Calculated properties

Si(001)-2×1 with all other surface sites capped by H, band of the Si-H stretch of SiH2 bonded to two Si (the higher in wavenumber of 2 such; one mode per cell) at the reacting site before the step Cl* + H* → HCl(g) (with both atoms from the first of two neighbouring top atoms that aren't dimerised (SiH-Cl and SiH-H); each site atom also has an outer H), 2.4 nm² cell by DFT (PBEsol) (remark: not checked against measurements) → infrared band strength per cell for out-of-plane polarisation 2.2 km/mol
trimethylsilylated amorphous SiO2 (2.1 OSiMe3 nm⁻², 2.1 OH nm⁻²), band of the Si-O stretch of OH bonded to Si (mixed with the bend of OH bonded to Si; motion of the slab's own bonds; one mode per cell), 1.5 nm² cell by rev-vdW-DF2 (remark: not checked against measurements; one small patch, and a learned potential made the glass) → infrared band strength per cell for out-of-plane polarisation 1.8 km/mol
β-Si3N4(0001) with 6.0 NH2 and 6.0 NH per nm², band of the symmetric C-H stretch of CH3 bonded to N (mixed with the C-H stretch of CH2 bonded to C and N; one mode per cell) at the reacting site after the step N-H* + Hf(NEtMe)4 → N-Hf(NEtMe)3* + HNEtMe, 1.5 nm² cell by DFT (PBEsol) (remark: not checked against measurements; the product may have lower forms) → infrared band strength per cell for out-of-plane polarisation 83 km/mol
Ge(100)-(2×1), with one OH and one H on each dimer, and every OH on the same side of the row, band of the rock of CH3 bonded to Si (mixed with the antisymmetric Si-C stretch of CH3 bonded to Si; the 3rd highest in wavenumber of 3 such; 3 modes per cell) at the reacting site after the step O-H* + SiMe3(NMe2) → O-SiMe3* + HNMe2, 1.3 nm² cell by rev-vdW-DF2 (remark: not checked against measurements; the product may have lower forms) → infrared band strength per cell for out-of-plane polarisation 0.9 km/mol